Simulation summary

We ran DFT-r2SCAN on a Ga atom (bonded to 4 O at 1.84 to 1.88 Å) in amorphous InGaZnO4 (defect-free, quenched sample 5) (remark: such values missed their lab check; a learned potential made the glass) and found that its ⁷¹Ga C_Q is 8.8 MHz and its EFG asymmetry parameter η is 0.55.
We ran LAK on r²SCAN geometries on a Ga atom (bonded to 5 O; 3.83 Å from the defect) at an O vacancy holding one H (charge -1; as H on metal; the missing O was bonded to 3 Ga; nearest metals Ga at 1.6 Å, Ga at 1.6 Å, Ga at 2.1 Å, Ga at 3.3 Å and Ga at 3.4 Å) in amorphous Ga2O3 (remark: such values missed their lab check; a learned potential made the glass; metals trap two of the electrons, and in HSE06 such forms are almost never as stable as charge +1) and found that its ⁷¹Ga C_Q is -15.3 MHz.
When a Ga atom (bonded to 4 O; 3.35 Å from the defect) at an O vacancy holding one H (charge +1; as H on metal; the missing O was bonded to 2 In and 2 Ga; nearest metals Ga at 2.0 Å, In at 2.1 Å, Ga at 2.3 Å, In at 2.7 Å and Ga at 3.3 Å) in amorphous indium gallium oxide with an atomic In:Ga ratio of 3:1 is calculated with DFT-r2SCAN (remark: such values missed their lab check; a learned potential made the glass; the sign means little, as η is near 1), the ⁷¹Ga C_Q is -11.8 MHz and the EFG asymmetry parameter η is 0.96.
We ran DFT-r2SCAN on a Ga atom (bonded to 6 O at 1.94 to 2.15 Å) in amorphous In-Ga-Zn oxide (In:Ga:Zn = 4:1:1) (defect-free, quenched sample 4) (remark: such values missed their lab check; a learned potential made the glass) and found that its ⁷¹Ga C_Q is 13.9 MHz and its EFG asymmetry parameter η is 0.61.
When a Ga atom (bonded to 4 O; 3.18 Å from the defect) at an O vacancy (charge 0; the missing O was bonded to 1 In and 2 Ga; nearest metals In at 1.1 Å, Ga at 1.5 Å, Ga at 3.2 Å, Ga at 3.3 Å and Ga at 3.4 Å) in amorphous mixed oxide of indium, gallium and zinc in the atomic proportions 1:4:1 is calculated with LAK on r²SCAN geometries (remark: such values missed their lab check; a learned potential made the glass; includes a lasting rearrangement of the glass), the ⁷¹Ga C_Q is 22.1 MHz.
We ran LAK on r²SCAN geometries on a Ga atom (bonded to 5 O; to 4 O without the defect; 2.31 Å from the defect) at interstitial H (charge +1; as a hydroxyl; nearest metals Ga at 2.3 Å, Zn at 2.5 Å, Zn at 2.9 Å, In at 3.0 Å and In at 3.1 Å) in amorphous mixed oxide of indium, gallium and zinc in the atomic proportions 2:2:1 (remark: such values missed their lab check; a learned potential made the glass) and found that its ⁷¹Ga C_Q is -7.6 MHz.
We ran DFT-r2SCAN on a Ga atom (bonded to 5 O; 3.37 Å from the defect) at interstitial H (charge -1; as a hydroxyl; nearest metals Ga at 2.6 Å, Ga at 2.6 Å, In at 2.8 Å, Ga at 3.1 Å and Ga at 3.1 Å) in amorphous indium gallium oxide with an atomic In:Ga ratio of 1:5 (remark: such values missed their lab check; a learned potential made the glass; metals trap two of the electrons, and in HSE06 such forms are almost never as stable as charge +1) and found that its ⁷¹Ga C_Q is 15.9 MHz and its EFG asymmetry parameter η is 0.31.
When a Ga atom (bonded to 4 O; 3.86 Å from the defect) at an O vacancy (charge 0; the missing O was bonded to 1 In, 1 Ga and 1 Zn; nearest metals Zn at 1.5 Å, Ga at 1.7 Å, In at 2.1 Å, Ga at 2.9 Å and Zn at 3.5 Å) in amorphous mixed oxide of indium, gallium and zinc in the atomic proportions 2:1:1 is calculated with LAK on r²SCAN geometries (remark: such values missed their lab check; a learned potential made the glass; the sign means little, as η is near 1), the ⁷¹Ga C_Q is 19.4 MHz.
We ran HSE06 on r²SCAN geometries on a Ga atom (bonded to 4 O at 1.82 to 1.88 Å) (the higher in coupling of 2 such) in amorphous indium gallium oxide with an atomic In:Ga ratio of 1:1 (defect-free, quenched sample 3) (remark: such values missed their lab check; a learned potential made the glass) and found that its ⁷¹Ga C_Q is 7.8 MHz.
We ran DFT-r2SCAN on a Ga atom (bonded to 4 O; 3.17 Å from the defect) at an O vacancy (charge +2; the missing O was bonded to 2 Ga and 1 Zn; nearest metals Zn at 2.6 Å, Ga at 2.9 Å, Ga at 3.0 Å, Ga at 3.1 Å and Ga at 3.2 Å) in amorphous gallium zinc oxide with an atomic Ga:Zn ratio of 2:1 (remark: such values missed their lab check; a learned potential made the glass) and found that its ⁷¹Ga C_Q is 14.5 MHz and its EFG asymmetry parameter η is 0.80.
When a Ga atom (neighbours O at 1.90, 1.95, 1.98 and 2.03 Å; H at 1.69 Å; nearest metal Zn at 2.82 Å; 1.69 Å from the defect) at an O vacancy holding one H (charge -1; as H on metal; the missing O was bonded to 1 Ga and 3 Zn; nearest metals Ga at 1.6 Å, Zn at 1.6 Å, Ga at 2.0 Å, Ga at 3.2 Å and Ga at 3.3 Å) in amorphous mixed oxide of indium, gallium and zinc in the atomic proportions 1:3:2 is calculated with DFT-r2SCAN (remark: such values missed their lab check; a learned potential made the glass; it may ionize in a larger cell; metals trap two of the electrons, and in HSE06 such forms are almost never as stable as charge +1), the ⁷¹Ga C_Q is -20.0 MHz and the EFG asymmetry parameter η is 0.78.
When a Ga atom (with a share of the trapped electrons; neighbours O at 1.86, 1.87 and 1.90 Å; nearest metal In at 2.57 Å; 1.85 Å from the defect) at an O vacancy holding one H (charge -1; as H on metal; the missing O was bonded to 2 In, 1 Ga and 1 Zn; nearest metals Ga at 1.9 Å, Zn at 1.9 Å, In at 2.1 Å, In at 2.3 Å and In at 3.7 Å) in amorphous In-Ga-Zn oxide (In:Ga:Zn = 3:1:2) is calculated with HSE06 on r²SCAN geometries (remark: such values missed their lab check; a learned potential made the glass; metals trap two of the electrons, and in HSE06 such forms are almost never as stable as charge +1), the ⁷¹Ga C_Q is -13.2 MHz and the EFG asymmetry parameter η is 0.77.